Calculated properties

Zn2SnGeO6 (R3, #146), -2.4% isotropic strain within the (0001) plane
functional: rigid-ion Morse (force field)
average volume per atom: 10.1 Å³ per atom

TiWAlC (P-3m1)
functional: DFT (LDA)
a-axis length: 2.990 angstrom
c-axis lattice parameter: 13.46 angstrom
density: 8.628 g/cm3
⟨d_NN⟩: 2.255 angstrom